First-principles data

- chalcopyrite zinc tin phosphide [No. 122]: r²SCAN (remark: without LO-TO splitting) highest zone-center phonon 356 cm-1
- Ge3TeI2Br2 [C2]: r²SCAN (remark: without LO-TO splitting) highest zone-center phonon 204 cm-1
- RbTlCl2 [Fm-3m]: r2SCAN+rVV10 (remark: without LO-TO splitting) highest zone-center phonon 143 cm-1
- rhombohedral ClO<sub>6</sub>TaTe<sub>2</sub> [No. 166]: r2SCAN+rVV10 (remark: without LO-TO splitting) highest zone-center phonon 1033 cm-1
- tetragonal lutetium aluminum fluoride LuAlF<sub>6</sub> [No. 132]: r²SCAN (remark: without LO-TO splitting) highest zone-center phonon 680 cm-1
- triclinic barium tantalum niobium oxide BaTaNbO<sub>6</sub> [No. 2]: r²SCAN (remark: without LO-TO splitting) highest zone-center phonon 834 cm-1
- BaZnO2 [P3121]: r²SCAN (remark: without LO-TO splitting) highest zone-center phonon 628 cm-1
- Li2Mg2TeO6 [C2/m]: r²SCAN (remark: without LO-TO splitting) highest zone-center phonon 675 cm-1
- triclinic CO<sub>7</sub>SiY<sub>2</sub> [No. 2]: r²SCAN (remark: without LO-TO splitting) highest zone-center phonon 1480 cm-1
- Ca2MgPN [Ima2]: r²SCAN (remark: without LO-TO splitting) highest zone-center phonon 498 cm-1
- PbBrF [P4/nmm]: HSE06 (remark: without LO-TO splitting) highest zone-center phonon 273 cm-1
- Na2ThTi3O9 [P-3c1]: r²SCAN (remark: without LO-TO splitting) highest zone-center phonon 845 cm-1